monoclinic MgCd3Se2Te2 (Cm)
functional: r²SCAN
harmonic mean of the directional hole effective masses: 0.293 m_0
VRH shear modulus G: 15.02 GPa
modulus of elasticity (Hill average): 40.55 GPa
isotropic Poisson ratio (VRH): 0.350
longitudinal acoustic velocity (polycrystalline average): 3.556 km s⁻¹
transverse acoustic velocity v_T in polycrystalline form: 1.709 km s⁻¹

LiFeSn2O6 (C2/c)
functional: r2SCAN+rVV10
remark: not the ground state; doubtful
harmonic mean of the directional hole effective masses: 4.026 m_0

monoclinic In3GaAl8As12 (Cm)
functional: HSE06
harmonic mean of the directional hole effective masses: 0.216 m_0

trigonal NaLiReI6 (P312)
functional: LDA
remark: not the ground state; doubtful: the gap is so narrow that the bands may be inverted
harmonic mean of the directional hole effective masses: 1.257 m_0

trigonal CaAg2S2 (P-3m1)
functional: TM
harmonic mean of the directional hole effective masses: 0.424 m_0

Pb2SSe, atomically thin sheet
functional: r²SCAN
harmonic mean of the directional hole effective masses: 0.245 m_0

orthorhombic KPdH (Cmcm)
functional: HISS+SOC
remark: doubtful
harmonic mean of the directional hole effective masses: 1.442 m_0

monoclinic Ga2Al3N5 (C2/m)
functional: r²SCAN
remark: doubtful
harmonic mean of the directional hole effective masses: 0.704 m_0

orthorhombic CdHg2S2Se (Cmc2_1)
functional: r2SCAN+SOC
remark: doubtful: the gap is so narrow that the bands may be inverted
harmonic mean of the directional hole effective masses: 0.121 m_0

tetragonal Cd2Hg2ZnTe5 (I-4m2)
functional: r2SCAN+D3(BJ)-ATM
harmonic mean of the directional hole effective masses: 0.114 m_0

tetragonal Ba4Si3GeN8 (P-4)
functional: r²SCAN
harmonic mean of the directional hole effective masses: 0.867 m_0
median photon energy of the optical transitions: 7.302 eV

orthorhombic Mg2GeSiN4 (Pmn2_1)
functional: PBEsol
remark: doubtful
harmonic mean of the directional hole effective masses: 1.373 m_0